DFT results

1. diamond cubic Si (space group Fd-3m), substitutional Al next to a monovacancy, charge 0, spin 1/2, about C2h symmetry, nucleus: Si with 3 Si at 2.35 to 2.40 Å and 1 Al at 2.78 Å, 3.69 Å from the atom with the most spin, mean of 4 alike: DD-PBE0 on HSE06 geometries (remark: sensitive to the k-mesh; rough, as it's sensitive to the k-mesh; the isotropic part lacks core polarization) isotropic ²⁹Si hyperfine coupling a -38.6 MHz, axial ²⁹Si hyperfine coupling b (A∥ = a + 2b) -5.72 MHz
2. 4H-SiC, F-on-C substitution, 4H polytype, charge 0, spin 1/2, on the quasi-cubic site of C, about Cs symmetry, nucleus: Si with 3 C at 1.83 to 1.85 Å, with the most spin: DD-PBE0 on HSE06 geometries (remark: the isotropic part lacks core polarization) isotropic ²⁹Si hyperfine coupling a -99.2 MHz, axial ²⁹Si hyperfine coupling b (A∥ = a + 2b) -52.4 MHz